First-principles data

PBEsol Born charges run on 2×1-reconstructed (100) face of silicon with each row consisting of identically oriented OH–Si–Si–H dimers, cell's unreacted O-H bonds (1, held in place) around the step O-H* + HfCl4 → O-HfCl3* + HCl, 1.2 nm² cell (remark: not checked against measurements; rough, from few k-points) finished: total IR intensity of their stretching modes before the reaction step (electric field normal to the surface) = 17 km/mol
PBEsol Born charges run on α-cristobalite SiO2(101) with 4.9 NH2 per nm², cell's unreacted N-H bonds (10, held in place) around the step N-H* + Hf(NEtMe)4 → N-Hf(NEtMe)3* + HNEtMe, 1.6 nm² cell (remark: not checked against measurements; one of several forms of this termination; rough, from few k-points) finished: total IR intensity of their stretching modes before the reaction step (electric field normal to the surface) = 49 km/mol
PBEsol Born charges run on β-Si3N4(0001) with 6.0 NH2 and 6.0 NH per nm², cell's unreacted N-H bonds (19, held in place) around the step N-H* + Si(nPr)Cl3 → N-Si(nPr)Cl2* + HCl, 1.5 nm² cell (remark: not checked against measurements; rough, from few k-points) finished: total IR intensity of their stretching modes before the reaction step (electric field normal to the surface) = 199 km/mol